Calculated properties

Formula; Symmetry; Theory; Result
monoclinic NaTaAs2O8; C2/m, No. 12; r²SCAN shifted to the HSE06 gap; "refractive index at 589 nm (along b) 1.81; refractive index at 589 nm (at 6° from a) 1.82; refractive index at 589 nm (nearly perpendicular to the ab plane) 1.85"
tetragonal Cu2K3Br2Cl5; I4/mmm, No. 139; r²SCAN+U+rVV10; "field gradient Vzz (Cu) 6.75 ×10²¹ V/m²; field gradient's asymmetry (Cu) 0.00; quadrupole coupling size (Cu) 35.9 MHz; highest NQR line (Cu) 18.0 MHz; field gradient Vzz (Br) 26.9 ×10²¹ V/m²; field gradient's asymmetry (Br) 0.00"
tetragonal MoSnScO6; P4_2nm, No. 102; r²SCAN+U; "bulk over shear modulus 2.15; longitudinal sound speed 7.88 km/s; transverse sound speed 4.22 km/s; mean sound speed 4.72 km/s; Debye temperature 617 K; minimum lattice thermal conductivity 1.8 W/(m K)"
NbVMo4; P4/mmm; r²SCAN; resistivity times mean free path along worst axis 12.5 ×10⁻¹⁶ Ω m²